Crystal & Space group & Case & Method & Remark & Result & observed \\
\hline
LaAlTe$_{3}$(100) slab & I$\bar{4}$m2 & 8.8 Å film & PET-MAD-S 1.6 (machine-learned potential) & - & surface energy 0.36 J/m2 & - \\
AlB$_{3}$P$_{4}$ & P$\bar{4}$3m & - & GFN1-xTB (tight binding) & - & B$_{0}$ 124 GPa & - \\
MgYAg & P-62m & (10-10) surface, 19.6 Å film & PBEsol & - & mean density of states in a window of roughly ±0.2 eV centred on E$_{F}$ 0.938 states/eV per atom & - \\
Y3Sc2In3N8 & Pm & Zr substituting for Sc (site 2 of 2), 1 in 4 & PBEsol & doubtful & net spin magnetic moment per cell 0.001 Bohr magnetons; highest spin moment of any atom 0.000 Bohr magnetons & - \\
LiAlO2 & P41212 & Ga substituting for Al, 1 in 8 & LDA & - & computed largest gap near E$_{F}$ 4.420 eV; computed E$_{gap}$ (HOMO-LUMO) 4.420 eV & - \\
CaMg$_{3}$H$_{8}$ & Immm & point defect Ga$_{\mathrm{Mg}}$ (site 1 of 2), 1 in 6 & RPBE & doubtful & net spin magnetic moment per cell 0.481 Bohr magnetons; highest spin moment of any atom 0.114 Bohr magnetons & - \\
Zr6FeS2 & P-62m & - & LAK & - & cell volume per atom 19.1 Å³ per atom & - \\
TiIrSi$_{2}$(010) slab & Pmc2$_{1}$ & 9.3 Å film & LDA+SOC & - & work function Φ 5.00 eV & - \\
rock-salt LaS & Fm-3m & - & PW91 & - & mean density of states in a window of roughly ±0.4 eV centred on E$_{F}$ 0.565 states/eV per atom & - \\
ordered Hg$_{0.5}$Zn$_{0.5}$Se$_{0.5}$Te$_{0.5}$ & R3m & point defect Se$_{\mathrm{Hg}}$ (q = 0), 28-atom cell & PBEsol & doubtful & net spin magnetic moment per cell 0.207 Bohr magnetons; highest spin moment of any atom 0.028 Bohr magnetons & - \\
CeS(110) slab & Fm$\bar{3}$m & 5.9 Å film & PBEsol & - & work function Φ 2.51 eV & CeS (phase not stated): work function = 3.66 eV (1500 K, thermionic emission) \\
hcp K(0001) slab & P6$_{3}$/mmc & 15.6 Å film & PBE+D3(BJ) & doubtful: it includes the strain energy of another functional's geometry & surface energy 0.14 J/m2 & K (bcc, Im-3m): mean surface energy = 0.149 J/m² \\